compound, symmetry, system, measured, theory, remark, result
delafossite O₂PdRh, -, "V_O⁰, simulation box of 28 atoms", -, PBEsol+DMFT, -, largest lasting moment of a d shell in the paramagnet 0.131 μB; largest instantaneous moment of a d shell 1.146 μB
Ni₂P₂Sr, "I4/mmm, No. 139", "(100) surface plane, 15.6 Å thin film", -, r2SCAN-L, -, density of states within about 0.2 eV of the Fermi level 0.655 states/eV per atom
Ag₂As₃Au₂O₈P, "Pm, No. 6", -, -, r2SCAN+D3(BJ), -, formation energy -0.85 eV/atom
L10 RhV, -, "Cd_Rh, 1-in-16 replacement", -, DFT (r2SCAN), -, substitution energy 1.54 eV
ordered Mg₀.₁₂₅Cd₀.₈₇₅Se₀.₅Te₀.₅, "Cm, No. 8", dopants close together, -, DFT (LDA), doubtful: it includes the strain energy of another functional's geometry, interaction energy of the pair (negative for attraction) -0.245 eV
GdPd₂Si, "Pnma, No. 62", "(100) surface plane, 11.0 Å thin film", -, HISS, -, net magnetic moment 1.84 μB/atom
Ga2S2Te, Cc, "(010) surface, 13.9 Å film", -, DFT (r2SCAN), -, computed smallest direct gap 1.272 eV
Al₈FeRu₃Ti₄, "P4̄3m, No. 215", -, -, MACE-MPA-0+D3(BJ) (machine-learned potential), -, shear modulus (Hill average) 43.05 GPa; Young's modulus (Hill average) 119.7 GPa; highest zone-centre vibration of the computed cell 419.4 cm⁻¹; energy of mixing from TiRuAl2 and TiFeAl2 in the F-43m structure -1.374 meV/atom; Poisson's ratio (Hill average) 0.391
CaInMg, "P4/nmm, No. 129", -, -, mBEEF, doubtful, density of states within about 0.2 eV of the Fermi level 0.409 states/eV per atom
TaN, P63/mmc, -, -, DFT (r2SCAN), -, density of states within about 0.4 eV of the Fermi level 0.159 states/eV per atom
La2Pd5P2, P4/mmm, "neutral C interstitial, 36-atom cell", -, DFT-PBEsol, -, density of states within about 0.4 eV of the Fermi level 0.351 states/eV per atom
AuNbRh, "I4mm, No. 107", "(110) surface plane, 9.5 Å thin film", -, r2SCAN+SOC, -, surface energy 1.63 J/m2
MoTa₄, -, "thin (001)-oriented layer, ~8 Å thick ({100} of the parent cubic lattice)", -, rVV10, -, density of states within about 0.2 eV of the Fermi level 1.182 states/eV per atom
ZrGe (zirconium monogermanide), "Cmcm, No. 63", "(010) surface plane, 15.1 Å thin film", -, HSEsol+SOC, -, work function 3.44 eV
CoSnZn, "Ama2, No. 40", "(100) surface plane, 10.3 Å thin film", -, TM, -, density of states within about 0.2 eV of the Fermi level 0.663 states/eV per atom
LiSrBO3, P21/c, "La substituting for Sr, 1 in 4", -, DFT-PBEsol, -, net spin moment of the cell 1 μB; largest spin moment on one atom 0.179 μB
Ni12Sn3Sb, P4/mmm, -, -, DFT (r2SCAN), -, formation energy -0.13 eV/atom
Ca₂CuNiSn₄, "Amm2, No. 38", "(010) surface plane, 8.7 Å thin film", -, DFT (r2SCAN), -, density of states within about 0.2 eV of the Fermi level 0.472 states/eV per atom
Ga₂NbV₂, "P4/mbm, No. 127", "Nb_V⁰, simulation box of 30 atoms", -, DFT-PBEsol, -, density of states within about 0.4 eV of the Fermi level 0.584 states/eV per atom
SSeW, "Pmma, No. 51", "free-standing 2D crystal, 2 ML", -, rev-vdW-DF2, -, hole mass (harmonic mean over directions) 1.091 m_e
γ-InSe, R3m, "Au substituting for In (site 2 of 2), 12.5% Au", "undoped InSe (γ, R3m): band gap = 1.29 eV", DD-RSH-CAM, doubtful, computed widest gap near the Fermi level 0.673 eV
B₂Ga₂InP₅, "R3m, No. 160", "(112̄0) surface plane, 3.6 Å thin film", -, hybrid DFT (HSE06), -, computed smallest direct gap 2.329 eV
CaZrP2, R-3m, "Sc substituting for Zr, 1 in 7", -, DFT-PBEsol, -, substitution energy 0.34 eV
Al₂InN₂P, "Cm, No. 8", -, -, AM05, -, computed gap between filled and empty levels 0.166 eV